Calculated properties

Task: estimate the rev-vdW-DF2 result for the band of the scissor of NH2 bonded to Si (4 modes per cell) at the reacting site after the step N-H* + HfI4 → N-HfI3* + HI on β-Si₃N₄(0001) with 6.0 NH₂/nm² and 6.0 NH/nm² (in-plane cell area of 1.5 nm²) (remark: such values missed their lab check in r2SCAN+rVV10; the product may have lower forms).
Answer: intensity-weighted ⟨ν̃_harm⟩ 1514 cm-1

Q: What does ωB97M-V/C-PCM//B3LYP-D4 give for the aqueous cleavage of the Si-C bond of Si(OH)2-CH2 in the ring Si(OH)2CH2(SiH2CH2)2 (a cluster model of SiC or SiCO) by HF (3 further explicit waters, etchant at 1 mol/L, associative path) (remark: this method missed its lab check; a lower path may exist)?
A: The ΔG‡(25 °C, largest rise from reactants or any earlier minimum) is 174.5 kJ/mol and the decadic logarithm of the Eyring–Polanyi rate per bond in s⁻¹ at 25 °C with etchant at 1 mol dm⁻³ is -17.8.

Q: What does r2SCAN+rVV10 with HSE06 band edges give for vanadium (V, which isn't a vacancy) on In's site in In3AlAs4 [P-43m] (an ordered alloy) (remark: a charge may not be stable; this method missed its lab check)?
A: The highest stable charge q is 1 e and the lowest thermodynamically stable charge state is 0.00 e.

Q: What does DFT (r2SCAN) give for cadmium monosulfide (CdS) [P6₃mc, #186] (wurtzite, uniaxial tension along [101̄0], all other stress components relaxed) (remark: this method missed its lab check; the crystal gives way abruptly)?
A: The tensile σ_ideal (first true-stress peak) is 9.42 GPa.

Task: estimate the HSE06 ΔSCF on r2SCAN+rVV10 geometries result for a surface Si atom (bonded to 3 Ge, and to O of the adsorbate; 0.5 Å below the adsorbate-free surface's top heavy atom) beside intact adsorbed MoO2Cl2 on adsorbate-free (100) surface of Si₀.₅Ge₀.₅ with p(2×2)-ordered tilted dimers (θ = 0.82 nm⁻²) (remark: its lab check passed, but had no case like this; one random arrangement of the alloy; at best metastable, as a reacted form is lower).
Answer: Si 2p3/2 core-level binding energy (CLBE, from the surface's pre-adsorption vacuum level, aligned to one measured peak) 104.98 eV and silicon 2p3/2 core-electron binding energy shift (ΔCEBE) from the same level in the substrate 0.76 eV

Q: What does r2SCAN+rVV10 give for the reaction H(surface) + HBr(g) → Br(surface) + H2(g) on 4H-SiC(0001̄) with a full H monolayer on the surface C atoms, after 1.0 nm⁻² of the H have been replaced by Br (surface area of 0.98 nm² per cell) (remark: this method missed its lab check on metals; on the hexagonally stacked one of this polytype's two terraces)?
A: The mean energy of reaction for building up this coverage from zero is 0.47 eV.

Task: estimate the result of a collision-limit estimate on ωB97M-V//PBE0-D3(BJ) for the gas-phase reaction Cr(CO)5(CNMe) → Cr(CO)4(CNMe) + CO (CNMe: methyl isocyanide) (remark: not checked against measurements).
Answer: log10(k∞,max/s⁻¹) at 200 °C 1.1, log10(k∞,max/s⁻¹) at 300 °C 4.2 and log10(k∞,max/s⁻¹) at 400 °C 6.3

Q: What does HSE06 on r2SCAN geometries give for a metal with a share of the trapped electrons at an O vacancy holding one H (charge -1; with two electrons trapped on metals) in amorphous InGaZnO_x (In/Ga/Zn molar ratio 1/4/1) (remark: such values missed their lab check; a learned potential made the glass; some sites may ionize in a larger cell; some sites include a lasting rearrangement of the glass; most sites are probably less stable than at charge +1)?
A: The ⁷¹Ga nuclear quadrupole coupling constant C_Q (largest absolute value, 31 sites with Ga in that position) is 46.2 MHz, the standard deviation (1σ) of the magnitude of the ⁷¹Ga quadrupolar coupling constant C_Q over 31 sites where that atom is Ga is 9.6 MHz, the mean magnitude of the ⁷¹Ga quadrupole coupling constant C_Q over the 23 sites bonded to 3 O is 25.0 MHz and the mean magnitude of the ⁷¹Ga quadrupole coupling constant C_Q over the 4 sites bonded to 4 O is 20.3 MHz.

Task: estimate the r2SCAN with half a core hole result for an O atom (neighbours Ga at 1.80 Å (which has 4 O), Ga at 1.85 Å (5 O), Ga at 1.88 Å (5 O)) in amorphous ternary oxide containing gallium and zinc in a mole ratio of 5 to 1 (quenched structure 4, no defects, broadening of 1 eV, energy axis shifted so the ZnO peak matches experiment) (remark: not checked against measurements; a learned potential made the glass).
Answer: maximum cross-section σ_max of the 1st of 4 O K-edge absorption peaks 0.73 Mb, X-ray absorption cross-section σ at the 2nd of 4 O K-edge peaks 1.14 Mb, O K-edge XANES peak cross-section (peak 3 of 4) 0.95 Mb and O K-edge absorption cross section at the 4th of 4 peaks 0.52 Mb

Q: What does RPBE//rev-vdW-DF2 give for the surface reaction RuO₄* → RuO₃* + O* on the (110) face of CsCl-type RuSi with mixed Ru–Si termination and 4.1 preadsorbed N(CH₃)₂ per nm² (in-plane cell area 0.97 nm²) (remark: the surface itself rearranges; the layer rearranges into a higher form than its reference, and a lower one may exist; only an estimate, as no saddle converged)?
A: The E_TS − E(gas-phase reactant) is -0.64 eV and the ΔE_TS relative to the clean surface (gas-phase reference for both) is 1.68 eV.

Task: estimate the r2SCAN+rVV10 result for vacancy-compensated Ga-doped Hf₀.₂₅Zr₀.₇₅O₂ in the antipolar Pbca structure, 12.5% Ga on cation sites, 3.12% V_O on O sites (cell and ions relaxed to zero stress, single Zr₂₁Hf₇Ga₄O₆₂ SQS cell).
Answer: average effective coordination number of Ga 5.0, average bond length l_av of Ga 1.969 angstrom, average effective coordination number of Zr 6.7, average bond length l_av of Zr 2.145 angstrom, average effective coordination number of Hf 6.6 and average bond length l_av of Hf 2.117 angstrom

Q: What does DFT (r2SCAN) give for N vacancy close to the GaN(0001)/Al₂SiO₅ interface (0.8 Å into the GaN from interface 2, the N face, (000-1), of GaN against Al2SiO5, total charge +1, reaction: among the atoms of the N vacancy + H2, a step that breaks Ga-H and Si-H and forms Ga-H and Si-H) (remark: one path at one site in one model; a more direct path may be much lower; only H's modes are counted, with one too many at the saddle; not checked against measurements)?
A: The ZPE(TS) − ZPE(initial state), H isotope is -0.006 eV, the zero-point energy of the transition state minus that of the reactant state, with deuterium is -0.004 eV, the zero-point energy correction to the reverse barrier for hydrogen is -0.006 eV, the zero-point energy correction to the reverse barrier for deuterium is -0.004 eV, the ZPE correction to the reaction energy (H) is 0.000 eV and the ΔE_ZPE (reaction, D) is 0.000 eV.

Q: What does ωB97M(2) with measured sublimation enthalpies and rev-vdW-DF2's formation energy of the solid give for the reaction W((CH3)3CN)2(N(CH3)2)2(g) + 2 SiCl4(g) + 5 H2(g) → WSi2(s) + 2 CH3C(CH2)CH3(g) + 2 CH3NCH2(g) + 8 HCl(g) + 2 NH3(g) (remark: the same calculation in ωB97M-V missed its lab check)?
A: The reaction enthalpy at 298 K is 7.72 eV.

Q: What does DD-PBE0 on HSE06 geometries give for a pair made of scandium replacing zirconium and hydrogen at an interstitial site (Sc_Zr–Hᵢ) in monoclinic zirconium(IV) oxide (charge -1, spin 1/2, about C1 symmetry, nucleus: Sc with 7 O at 2.09 to 2.23 Å and 1 H at 2.27 Å, part of the defect, 4.18 Å from the atom with the most spin) (remark: not checked against measurements; this charge is never the stable one)?
A: The ⁴⁵Sc quadrupolar coupling constant C_Q is 5.88 MHz.

Task: estimate the DFT (r2SCAN) result for a Ga dangling bond (backed by three N) with added NH2 near the interface of SiO2 on the polar faces of Al0.25Ga0.75N (0.6 Å into the Al0.25Ga0.75N from interface 1, the metal face, (0001), of Al0.25Ga0.75N against SiO2) (remark: one site in one model; one charge is only metastable; a lower structure may be missing; the passivant also bonds to other atoms; its depth differs with its charge; the same calculation in HSE06 missed its lab check).
Answer: +1/0 CTL relative to the Al₀.₂₅Ga₀.₇₅N VBM -0.06 eV

Q: What does r2SCAN+rVV10 give for the etch step CH3Cl(g) → CH3 (on 1 As) + Cl (on 1 In) (CH3Cl breaking its C-Cl bond) on bare In0.5Ga0.5As(110) (1.46 nm² cell) (remark: the alloy is an ordered stand-in; charges from the smooth valence density)?
A: The Bader effective charge of the reacting In atom at the reaction's saddle point is 0.88 e, the Bader effective charge of the reacting C atom at the reaction's saddle point is 0.01 e and the Bader effective charge of the reacting Cl atom at the reaction's saddle point is -0.48 e.

Q: What does LAK on r2SCAN geometries give for an In atom (bonded to 5 O; 3.54 Å from the defect) at an O vacancy with one H 4.0 Å away (charge -1; as H on metal; the missing O was bonded to 1 In, 1 Ga and 1 Zn; the metals nearest to the vacant site are Ga at 1.4 Å, In at 1.7 Å, Zn at 2.2 Å, Zn at 3.3 Å and In at 3.5 Å) in amorphous InGaZnO4 (remark: such values missed their lab check, which had only other elements; a learned potential made the glass; metals trap two of the electrons, and in HSE06 such forms are almost never as stable as charge +1)?
A: The ¹¹⁵In quadrupolar coupling constant C_Q is -185 MHz.

Q: What does LC-ωPBE-D3(BJ)/SMD//B3LYP-D4 give for Si–Si bond scission in Si(OH)₃-Si(OH)₃ (Si cluster model) by aqueous OH⁻ (with 3 extra explicit water molecules and 1 M etchant, via an associative route) (remark: this method missed its lab check; the change with temperature is unreliable; B3LYP-D4 and ωB97M-V disagree, so the saddle may be misplaced)?
A: The decadic logarithm of the Eyring–Polanyi rate per bond in s⁻¹ at 80 °C with etchant at 1 mol dm⁻³ is 3.1.

Q: What does TASK on r2SCAN geometries give for Zn₂SnO₄ (P₄₁₂₂) with 12.5% of the Zn sites occupied by Al (3.1×10²¹ cm⁻³) (uncharged dopants in a regular array, each next to 6 oxygen atoms, r2SCAN lattice as before doping, SOC ignored) (remark: not checked against measurements)?
A: The Fermi level position above the CBM (pristine host, same electron density, compensating jellium) is 1.843 eV.

Task: estimate the r2SCAN+rVV10 result for the reaction SiH4 → SiH3* + H* (dissociative adsorption) on bare α-Al2O3(0001) (in-plane supercell area of 1.37 nm²).
Answer: calculated HOMO–LUMO gap of the thin slab before reaction (including surface states) 5.36 eV

Q: What does TASK give for Zn-site Al near the a-Al₂O₃/a-InGaZn₄O₇ interface (at a depth of 1.5 Å in amorphous InGaZn₄O₇ from interface 2, 4-fold coordinated by O) (remark: one site in one model; shallow levels aren't counted)?
A: The stable charge q between the valence and conduction band edges of a-InGaZn₄O₇ is 1 e.

Q: What does LAK on r2SCAN geometries give for an In atom (bonded to 6 O at 2.13 to 2.37 Å) in amorphous In-Ga-Zn oxide (In:Ga:Zn = 2:3:1) (defect-free, quenched sample 8) (remark: such values missed their lab check, which had only other elements; a learned potential made the glass)?
A: The ¹¹⁵In quadrupolar coupling constant C_Q is 165 MHz.

Q: What does r2SCAN+rVV10 give for t-phase HfO₂ (P42/nmc) with 12.5% Y (cation-site basis) and 3.12% compensating O vacancies (O-site basis) (epitaxially strained to the (001) plane of the polar phase at -2% biaxial strain, in its own lowest-energy orientation, single Hf₂₈Y₄O₆₂ SQS) (remark: the tetragonal cell is distorted, and is tetragonal only on average)?
A: The crystal volume per cation-sublattice site is 32.91 Å^3 and the average in-plane stress (positive = tensile, negative = compressive) is -5.7 GPa.

Q: What does r2SCAN+rVV10 give for a surface Ru atom (bonded to O and 9 Ru, and to Zn of the adsorbate; 1.2 Å below the adsorbate-free surface's top heavy atom) beside intact adsorbed ZnMe2 on (0001) face of ruthenium with 25% of its hcp hollows filled by oxygen in a 2×2 superstructure (θ = 0.99 nm⁻²) (remark: at best metastable, as a reacted form is lower)?
A: The bonded Ru–O distance is 2.04 angstrom, the lower end of the Ru–Ru bond-length range is 2.54 angstrom, the longest Ru-Ru bond distance is 2.86 angstrom and the Ru–Zn bond length to the adsorbate is 2.83 angstrom.

Task: estimate the ωB97X-D3(BJ) result for the pre-reactive complex of the abstraction Al(CH₃)₂Cl + GeH₃ → Al(CH₃)₂ + GeH₃Cl in the gas phase (total electron spin 1/2).
Answer: entropy with respect to the infinitely separated reactants (298 K, 1 bar) -133.4 J/(mol K), aluminum–germanium interatomic distance for the additional bond joining the reactants 2.77 angstrom, Al-Ge MBO (additional reactant–reactant bond) 0.35, net charge of the first reactant fragment from Hirshfeld population analysis -0.17 e and net unpaired spin population on the atoms from the first reactant 0.32

Task: estimate the DFT (r2SCAN) result for zinc diffusion via vacancies in columbium carbide (NbC) [Fm3̄m, #225] (substituting for C, as a complex with a vacant C site) (remark: this method missed its lab check).
Answer: activation energy of diffusion at a fixed vacancy concentration 2.64 eV

Task: estimate the PBE0-D3(BJ)//ωB97X-D3(BJ) result for the gas-phase dissociative ionization e⁻ + ScCp2H → ScCp2 + H⁺ + 2 e⁻ (remark: not checked against measurements).
Answer: thermochemical reaction threshold ΔE(0 K) 16.36 eV

Task: estimate the r2SCAN+rVV10 result for α-cristobalite SiO₂(101) with 4.9 OCH₃ per nm² and adsorbed PH₃ (coverage 0.61 × 10¹⁴ cm⁻², molecular state) (remark: not checked against measurements).
Answer: ΔE_ads (negative means binding) -0.20 eV

Task: estimate the DFT-PBEsol result for one Ir adatom at the triangular-microfaceted B step of the Mg(0001) surface (remark: the adatom is metastable, as it's lower once it enters or rearranges the surface).
Answer: step-foot site energy referenced to the terrace -1.499 eV

Q: What does RPBE on rescaled r2SCAN geometries give for an unsupported nanowire of diameter 0.94 nm with its axis along [100], made of zirconium trialuminide (Al₃Zr) [I4/mmm, #139] (D0₂₃ structure, repeat unit Al₁₂Zr₄ (16 atoms), 300 K, transport along the nanowire axis) (remark: not checked against measurements; its moments gain little, and may vanish with more k-points)?
A: The ballistic conductance for a Fermi level shift of -0.2 eV is 4.50 G₀, the ballistic conductance for a Fermi level shift of -0.1 eV is 3.89 G₀, the ballistic conductance for a Fermi level shift of +0.1 eV is 6.09 G₀ and the ballistic conductance for a Fermi level shift of +0.2 eV is 4.62 G₀.

Q: What does hybrid DFT (HSE06) give for a pair made of germanium replacing aluminum and silicon replacing aluminum (GeAl–SiAl) in wurtzite aluminium nitride (charge -1, spin 1/2, about Cs symmetry, nucleus: Ge with 2 N at 2.03 Å, part of the defect and with the most spin) (remark: this charge is never the stable one)?
A: The germanium-73 quadrupole coupling constant (QCC) is 61.2 MHz, the asymmetry parameter η is 0.22, the local spin population from Voronoi analysis is 0.443 electrons, the N_p↑ − N_p↓ in the atom's PAW sphere is 0.249 electrons and the d-orbital spin population in the atom's PAW sphere is 0.008 electrons.

Q: What does RPBE//rev-vdW-DF2 give for CC(O)O(a) → CO₂(a) + C(a) on the iridium (100) surface (remark: not checked against measurements)?
A: The energy of reaction with all species adsorbed separately is -0.15 eV.